First-principles data

As2 Pd3 S8 (No. 164); r²SCAN+rVV10; average volume per atom: 23.6 Å^3/atom
Cl6 Re1 Tl2 (No. 225); r²SCAN+rVV10; elastic shear modulus: 11.5 GPa; elastic modulus: 29.8 GPa; Poisson coefficient: 0.30; volumetric mass density: 5.81 g/cm3; bulk modulus of elasticity: 24.4 GPa; AU: 0.39
Si1 Sr3 Zn3 (No. 12); DFT (r2SCAN); average Sr Bader charge: 1.27 e; average Zn Bader charge: -0.87 e; average Si Bader charge: -1.20 e
La2 Pd6 Sn1 (No. 164); DFT (r2SCAN); EFG tensor eigenvalue Vzz for La: -1.05 ×10²¹ V/m²; quadrupole asymmetry parameter for lanthanum: 0.00; magnitude of CQ(La): 5.24 MHz; highest-frequency La NQR line: 1.12 MHz; EFG tensor eigenvalue Vzz for Pd: -9.93 ×10²¹ V/m²; quadrupole asymmetry parameter for palladium: 0.80
Mn2 Si1 W1 (No. 225); DFT (r2SCAN); B0: 300 GPa
F1 P1 S2 (No. 52); r²SCAN+rVV10; stiffness coefficient c44: 4.5 GPa; stiffness coefficient c55: 2.6 GPa; stiffness coefficient c66: 3.1 GPa
Cl7 Th1 Tl3 (No. 8); r²SCAN shifted to the HSE06 gap + spin-orbit coupling; direct absorption edge (α = 1 μm⁻¹): 4.64 eV; theoretical absorption threshold measured from the band-gap energy: 0.12 eV; direct absorption edge (α = 10 μm⁻¹): 4.83 eV; direct absorption coefficient at 589 nm: 0.00 per μm; ideal solar cell efficiency for a 0.5 μm thick absorber with direct absorption only: 0.0 %
Rh4 Ti2 Zn3 (No. 164); DFT (r2SCAN); closest Ti–Rh contact distance: 2.59 Å; closest Rh–Zn contact distance: 2.60 Å; shortest Zn–Zn bond length: 2.62 Å
Al1 Ge1 O5 Y1 (No. 15); DFT (r2SCAN); 4d orbital population per Y atom (occupied states): 1.1; occupied Y 4d band center relative to the valence band maximum: -3.17 eV; 3p orbital population per Al atom (occupied states): 0.7; occupied Al 3p band center relative to the valence band maximum: -4.07 eV; 4s orbital population per Ge atom (occupied states): 0.5; occupied Ge 4s band center relative to the valence band maximum: -7.69 eV
C8H12N2O8Zn (P21/c); r²SCAN+rVV10; B0: 24 GPa
Bi11 Sb1 (No. 8); r²SCAN+rVV10; E_form: 0.00 eV per atom
Au2InAl3 (P-4m2); DFT (r2SCAN); reflectance dip wavelength: 550 nm; reflectance at the dip: 28 %